Computed values

Zr2S4Br3Cl (space group P1, No. 1) by r²SCAN+D3(BJ) => atomic volume 26 Å³/atom